First-principles data

1. α-cristobalite SiO<sub>2</sub>(101) with 4.9 Q³ silanols/nm², C atom (in C6H18N3Zr; bonded to 3 H and N; one of 6 alike) of the adsorbed product of the step O-H* + Zr(NMe2)4 → O-Zr(NMe2)3* + HNMe2, surface coverage 0.61 nm⁻²: r2SCAN+rVV10 (remark: the product may have lower forms) minimum C–H bond length 1.09 Å, largest bonded C–H distance 1.10 Å, d(C–N) 1.46 Å, z − z(top heavy atom of the adsorbate-free surface) 1.3 Å